First-principles data

| formula | symmetry | case | measured | functional | remark | result |
|---|---|---|---|---|---|---|
| CoNiBe2 | Fm-3m, no. 225 | - | - | GGA-PBE | - | crystal density 6.43 g/cm^3; decomposition energy (negative if stable) -29 meV atom⁻¹; atomization energy per atom 4.72 eV/atom; density of states at the Fermi energy 0.38 per eV per atom |
| AuBe2 | P-62m | - | - | r²SCAN | - | calculated Eg 0.00 eV |
| CsSnAs | Pnma, no. 62 | - | - | r2SCAN+rVV10 | - | formation energy from the elements -0.51 eV/atom |
| LiLuO2 | I41/amd, no. 141 | element: Li | - | r2SCAN, harmonic | - | softest optical mode frequency at the Γ point (r2SCAN, negative for an unstable mode) 121 cm-1; highest q = 0 phonon frequency from the analytic part of the r2SCAN dynamical matrix 525 cm-1; lowest phonon frequency at cell-doubling wave vectors from r2SCAN (negative values denote imaginary modes) 65 cm-1; frequency of the most unstable phonon mode from r2SCAN (negative, or 0 if all modes are stable) 0 cm-1; maximum phonon frequency (r2SCAN) 695 cm-1; r²SCAN mean phonon frequency 299 cm-1 |
| HgCr2O4 | Fd-3m, no. 227 | - | - | HSE | - | calculated Eg 2.44 eV |
| Th2FeOs3 | P63/mmc, no. 194 | - | - | r²SCAN | - | crystal density 16.13 g/cm^3; atomization energy per atom 7.00 eV/atom; density of states at the Fermi energy 1.058 per eV per atom |
| scheelite-type NaReO4 | - | - | - | r²SCAN | - | modulus of elasticity in shear 16 GPa; elastic modulus (E) 41 GPa |
| CsRbS | Pnma, no. 62 | - | - | r2SCAN+rVV10 | - | magnetic moment per atom 0.00 μB per atom |
| Th2Os | I4/mcm, no. 140 | - | - | r²SCAN | - | crystal density 13.92 g/cm^3; atomization energy per atom 6.92 eV/atom; density of states at the Fermi energy 0.95 per eV per atom |
| SrIrZn4 | Cmcm, no. 63 | non-spin-polarized | - | r²SCAN | - | crystal density 8.00 g/cm^3; atomization energy per atom 2.74 eV/atom; density of states at the Fermi energy 0.469 per eV per atom |
| Mn3Co4Sn | Im-3m | - | - | r²SCAN | - | maximum on-site magnetic moment 3.23 μ_B; saturation magnetisation μ_0M_s 1.53 T; absolute DOS spin polarization at EF 94 %; energy of the lowest non-ferromagnetic order relative to the ferromagnetic state 94 meV per magnetic atom |
| RbTaO2F2 | P4/mmm, no. 123 | - | - | r2SCAN+rVV10 | - | incompressibility 98 GPa |
| CaAu | Cmcm | - | - | r²SCAN | - | volume per atom 25.2 Å^3/atom |
| LiMo2S4F | R3m, no. 160 | - | - | r2SCAN+rVV10 | - | magnetic moment per atom 0.00 μB per atom |
| La2OSeF2 | R-3m, no. 166 | - | - | HSE | - | calculated smallest direct gap 3.98 eV; crystal density 6.16 g/cm^3; decomposition energy (negative if stable) 22 meV atom⁻¹ |
| Pd2AgGa | Cmcm, no. 63 | - | - | r²SCAN | - | formation energy from the elements -0.44 eV/atom |
| Li3O3(O2)2 | Imm2, no. 44 | - | - | r²SCAN | - | crystal density 2.20 g/cm^3; decomposition energy (negative if stable) 116 meV atom⁻¹; atomization energy per atom 3.27 eV/atom; density of states at the Fermi energy 0.24 per eV per atom |
| Au2ICl3 | P3112, no. 151 | - | - | r²SCAN | - | volume per atom 34.2 Å^3/atom |
| LaAsO3 | P21/m, no. 11 | - | - | r²SCAN | - | crystal density 6.13 g/cm^3; decomposition energy (negative if stable) -48 meV atom⁻¹; atomization energy per atom 5.73 eV/atom |
| K2NiF5 | Immm, no. 71 | - | - | r2SCAN+U | - | formation energy from the elements -2.52 eV/atom |
| double perovskite Sr2FeSbO6 | P21/c, no. 14 | transition: Néel | Sr2FeSbO6 (perovskite): Néel temperature = 36 K | r2SCAN+U fit to orders, Monte Carlo | - | Néel temperature from energy mapping 353 K |
| VO2 | Cm | - | - | r2SCAN+U | - | maximum on-site magnetic moment 0.97 μ_B; saturation magnetisation μ_0M_s 0.40 T; energy of the lowest non-ferromagnetic order relative to the ferromagnetic state 41.3 meV per magnetic atom |
| Li2MnVO4 | Imma, no. 74 | - | - | r2SCAN+U | - | maximum on-site magnetic moment 4.03 μ_B; saturation magnetisation μ_0M_s 0.00 T; energy of the lowest non-ferromagnetic order relative to the ferromagnetic state -3 meV per magnetic atom |
| CsYRh2Te6 | P-31m, no. 162 | - | - | r2SCAN+rVV10 | - | volume per atom 35.0 Å^3/atom |
| CoSe | F-43m, no. 216 | - | - | r2SCAN+rVV10 | - | maximum on-site magnetic moment 2.21 μ_B; saturation magnetisation μ_0M_s 0.00 T; energy of the lowest non-ferromagnetic order relative to the ferromagnetic state -204.5 meV per magnetic atom |
| Cu2NiO4 | R3m, no. 160 | - | - | r²SCAN | - | calculated Eg 0.00 eV |
| Rb3AuO | Cmcm | - | - | HSE | - | calculated Eg 1.40 eV |
| Rh2VSn | I4/mmm, no. 139 | - | - | r²SCAN | - | incompressibility 192 GPa |
| UZr2TaN4 | R3m, no. 160 | - | - | r²SCAN | the magnetic order is undecided | magnetic moment per atom 0.00 μB per atom |
| rock-salt NpAs | - | - | - | GGA-PBE | - | magnetic moment per atom 1.95 μB per atom |
| ScCo2Sn | Fm-3m | - | - | GGA-PBE | - | crystal density 7.81 g/cm^3; decomposition energy (negative if stable) -28 meV atom⁻¹; atomization energy per atom 4.72 eV/atom; density of states at the Fermi energy 0.37 per eV per atom |
| GdIr4Sn2 | I4/mcm, no. 140 | - | - | GGA-PBE | - | modulus of elasticity in shear 35 GPa; elastic modulus (E) 98 GPa |